First-principles data

PBEsol ΔSCF on r²SCAN geometries predicts that the Sb_Ge-Va_O associate in tetragonal germanium dioxide (charge +1, atom: Sb with 5 O at 2.00 to 2.11 Å, part of the defect) (remark: such values missed their lab check, which had only other elements) has a Sb 3d core-level binding energy shift relative to substitutional Sb on the Ge site in charge state +1 of -1.03 eV.
r²SCAN ΔSCF gives Te on Sb's site in zinc-blende GaSb (space group F-43m) (charge +1, atom: Sb with 4 Ga at 2.64 to 2.67 Å, 4.3 Å from the defect) (remark: such values missed their lab check, which had only other elements; one k-point can split like atoms by about 0.3 eV) a Sb 3d core-level shift relative to the perfect crystal of 0.22 eV, a Sb 3d initial-state CLS vs. defect-free bulk of 0.22 eV and a final-state term of the Sb 3d CLS (referenced to the defect-free bulk) of 0.00 eV.
HSE06 ΔSCF on r²SCAN geometries predicts that B on Ge's site next to Sb on Si's site in zinc-blende SiGe (space group F-43m) (an ordered alloy, charge 0, atom: Sb with 1 B at 2.33 Å and 3 Ge at 2.64 Å, part of the defect) (remark: such values missed their lab check, which had only other elements; one k-point can split like atoms by about 0.3 eV) has a Sb 3d core-level binding energy shift relative to substitutional Sb on the Si site in charge state +1 of -0.28 eV.